Computed values

| Compound | Space group | Method | E_form [eV/atom] |
|---|---|---|---|
| BaFeAlH6 | P312 | DFT-r2SCAN | -0.29 |
| Rb2SbCl6 | P4/mmm | r2SCAN+D3 | -1.64 |